Calculated properties

an O vacancy near the interface of nitrided SiO2 on Si0.75Ge0.25(110) strained to Si, 3.4 Å into the amorphous SiO2 from interface 1, at a site bonded to 2 Si / TASK (remark: one site in one model; shallow levels aren't counted) / stable charge state across the Si$_{0.75}$Ge$_{0.25}$ band gap 0.00 e